First-principles data

Compound; Symmetry; Method; Formation energy [eV/atom]
Y3In2N5; Immm; PBE; -0.92